{"formula": "scheelite-type calcium wolframate(101) surface", "case": "4.7-Å-thick slab", "xc": "HSE06", "calculated smallest direct gap [eV]": 6.583}
{"formula": "Cu2ZnCl4", "sg": "I-42m", "case": "(101) surface, 4.7 Å film", "xc": "HSE06", "calculated band gap [eV]": 3.9}
{"formula": "rhombohedral ordered Ga0.8Al0.2As0.8Sb0.2(11-20) surface", "sg": "R3m, No. 160", "case": "8.1-Å-thick slab", "xc": "HSE06", "calculated band gap [eV]": 1.5}
{"formula": "Ba2VO4", "sg": "I4/mmm", "case": "(001) surface, 13.3 Å film", "xc": "r2SCAN", "calculated band gap [eV]": 0.2}
{"formula": "C15 UIr2", "case": "Y on the U site, site fraction 1/8", "xc": "HSE06", "density of states within about 0.4 eV of the Fermi level [states/eV per atom]": 0.748, "spin polarisation near the Fermi level [%]": 18.31, "largest spin moment on one atom [μB]": 2.081}
{"formula": "orthorhombic C2 Ge3", "sg": "Imm2, No. 44", "xc": "PBEsol", "density of states within about 0.2 eV of the Fermi level [states/eV per atom]": 0.084}
{"formula": "rhombohedral Ag1 Ir2 Li1 O6", "sg": "R3, No. 146", "xc": "r2SCAN", "density of states within about 0.4 eV of the Fermi level [states/eV per atom]": 0.643}
{"formula": "Ta2MoSe4Te2", "sg": "P3m1", "case": "Sb substituting for Te (site 2 of 2), 1 in 8", "xc": "HSE06", "remark": "doubtful: it includes the strain energy of another functional's geometry", "substitution energy [eV]": 1.2}
{"formula": "MgSc4PtCu2", "sg": "R-3m", "xc": "HISS", "density of states within about 0.2 eV of the Fermi level [states/eV per atom]": 0.503}
{"formula": "trigonal Ba3 Fe2 Mg1 O9", "sg": "P-3m1, No. 164", "case": "neutral O vacancy (next to 2 Fe), vs. pure elements, 30 atoms/cell", "xc": "r2SCAN+rVV10", "defect formation energy [eV]": 1.0}
{"formula": "LiPoO2Br", "sg": "P21/m", "xc": "r2SCAN", "volume [Å³/atom]": 19}
{"formula": "In4Ga4Se7Te", "sg": "Pm", "case": "Pb substituting for In (site 1 of 4), 1 in 8", "xc": "rVV10", "remark": "doubtful", "net spin moment of the cell [μB]": 0.183, "largest spin moment on one atom [μB]": 0.029}
{"formula": "hexagonal B1 Pt4 Sr1", "sg": "P6/mmm, No. 191", "case": "neutral Pt vacancy (6-fold site), vs. pure elements, 36 atoms/cell", "xc": "MS1", "remark": "doubtful: it includes the strain energy of another functional's geometry", "defect formation energy [eV]": 0.7}
{"formula": "As1 O3 Sb1", "case": "neutral As on the Sb site in a sheet, vs. pure elements, 30 atoms/cell", "xc": "r2SCAN+D3(BJ)-ATM", "defect formation energy [eV]": 0.4}
{"formula": "monoclinic C3 O2 Ti6(110) surface", "sg": "C2/m, No. 12", "case": "8.7-Å-thick slab", "xc": "HSE06", "remark": "doubtful: it includes the strain energy of another functional's geometry", "surface energy [J/m2]": 2.8}
{"formula": "hexagonal Pt1 Sn1 Y1", "sg": "P-62m, No. 189", "xc": "HSE06", "remark": "doubtful: it includes the strain energy of another functional's geometry", "energy of formation [eV/atom]": -1.3}
{"formula": "monoclinic ordered Sn0.5Ge0.5Se0.125S0.125Te0.75", "sg": "Pm, No. 6", "xc": "r2SCAN", "median energy of the optical transitions [eV]": 1.584}
{"formula": "monoclinic Cu3 In4 Ni5", "sg": "P2/m, No. 10", "case": "Al on the In site (next to 3 Cu and 7 Ni), site fraction 1/8", "xc": "PET-MAD-S 1.6 (machine-learned potential)", "substitution energy [eV]": -1.1}
{"formula": "barytocalcite Ba0.5Ca0.5CO3", "xc": "HSE06", "calculated smallest direct gap [eV]": 6.835}
{"formula": "rhombohedral P2 S6 V1", "sg": "R3, No. 146", "case": "2D slab, 1-layer-thick film", "xc": "r2SCAN+rVV10", "net moment [μB/atom]": 0.1}
{"formula": "trigonal Al2 Ba2 O9 Sn1 Sr1", "sg": "P-3m1, No. 164", "xc": "LAK", "density of states within about 0.4 eV of the Fermi level [states/eV per atom]": 0.704}
{"formula": "tetragonal Ir1 Ni5 Pt4(101) surface", "sg": "P4/mmm, No. 123", "case": "10.6-Å-thick slab", "xc": "HSE06", "net moment [μB/atom]": 0.8}
{"formula": "trigonal Ba1 Mg2 O8 P2", "sg": "P-3, No. 147", "xc": "HSE06", "calculated band gap [eV]": 6.6}
{"formula": "tetragonal Br1 F1 Rb1", "sg": "I4/mmm, No. 139", "xc": "RS-DDH", "calculated band gap [eV]": 5.5}
{"formula": "rhombohedral Ba1 Ge2 Mg2 Zn2", "sg": "R-3m, No. 166", "case": "Sb on the Ge site, site fraction 1/8", "xc": "HSE06", "remark": "doubtful", "substitution energy [eV]": -0.2}
{"formula": "tetragonal zinc tantalate (ZnTa2O6)", "sg": "P42/mnm, No. 136", "case": "Ca on the Ta site, site fraction 1/8", "measured": "undoped ZnTa2O6 (Pbcn): band gap 4.36 eV", "xc": "M06", "remark": "doubtful: the run may have ended in a false, metastable or unconverged electronic or spin state", "calculated widest gap near the Fermi level [eV]": 3.924, "net spin moment of the cell [μB]": 1, "largest spin moment on one atom [μB]": 0.336}
{"formula": "Sc3O", "sg": "R-3c", "case": "(10-10) surface, 4.8 Å film", "xc": "HSE06", "density of states within about 0.2 eV of the Fermi level [states/eV per atom]": 0.528}
{"formula": "orthorhombic ordered Hg0.25Zn0.75Te", "sg": "Pmm2, No. 25", "case": "neutral interstitial F atom, 32 atoms per supercell", "xc": "r2SCAN", "largest shift of a host atom [Å]": 0.460}
{"formula": "rhombohedral Co3 Ni3 W2(10-10) surface", "sg": "R32, No. 155", "case": "5.8-Å-thick slab", "xc": "r2SCAN", "net moment [μB/atom]": 0.6}
{"formula": "tetragonal Ge3 Ir4 La2 Ni1", "sg": "P-4m2, No. 115", "case": "Au on the Ir site (site 1 of 3), site fraction 1/12", "xc": "r2SCAN+SOC", "density of states within about 0.4 eV of the Fermi level [states/eV per atom]": 0.656}
{"formula": "cubic Cu1 Hf1 Mg1 Ni1", "sg": "F-43m, No. 216", "case": "Co on the Cu site, site fraction 1/8", "xc": "MACE-MPA-0 (machine-learned potential)", "substitution energy [eV]": -0.2}
{"formula": "tetragonal ordered Cs0.5Rb0.5Br0.5I0.5", "sg": "P4/mmm, No. 123", "xc": "PBEsol", "elastic constant C13 [GPa]": 3.25, "elastic constant C33 [GPa]": 29.40, "elastic constant C44 [GPa]": 2.90, "Poisson's ratio (Hill average)": 0.297}